Compound  Space group  Case  Functional  Remark  Result
4H-SiC  P6_3mc, #186  magnesium–boron complex (MgSi–BC), 4H polytype, charge -1, on the C site with 4 Si at 1.89 Å and the Si site with 4 C at 1.89 to 1.90 Å, atom: Mg with 3 C at 2.05 to 2.06 Å and 1 B at 2.31 Å, part of the defect  r2SCAN ΔSCF  such values missed their lab check, which had only other elements; the frozen core may make Mg's shifts 10 to 20% too large  Mg 2p core-level binding energy shift relative to substitutional Mg on the Si site in charge state -2 1.17 eV; Mg 2p initial-state CLS vs. Mg_Si (q = -2) 1.22 eV; final-state relaxation contribution to the Mg 2p BE shift (reference: Mg on the Si sublattice at charge -2) -0.05 eV
InP  -  oxygen–magnesium complex (OP–MgIn), charge 0, atom: Mg with 1 O at 2.09 Å and 3 P at 2.57 Å, part of the defect  r2SCAN ΔSCF  such values missed their lab check, which had only other elements; one k-point can split like atoms by about 0.3 eV; the frozen core may make Mg's shifts 10 to 20% too large  Mg 2p core-level binding energy shift relative to substitutional Mg on the In site in charge state -1 1.05 eV; Mg 2p initial-state CLS vs. Mg_In (q = -1) 0.87 eV; final-state relaxation contribution to the Mg 2p BE shift (reference: Mg on the In sublattice at charge -1) 0.18 eV
hexagonal BN  -  silicon–magnesium complex (SiB–MgB), at the measured lattice, charge 0, atom: Mg with 4 N at 1.89 to 2.30 Å, part of the defect  HSE06 ΔSCF on r2SCAN geometries  such values missed their lab check, which had only other elements; the frozen core may make Mg's shifts 10 to 20% too large  Mg 2p core-level binding energy shift relative to substitutional Mg on the B site in charge state -1 1.47 eV